At the DFT (r2SCAN) level, Ca5Mg4Zn (space group No. 123) shows a colour parameter L* of 82, a CIELAB a* of 0.00, a color parameter b* of 1 and a chroma in the CIE L*a*b* colour space of 1.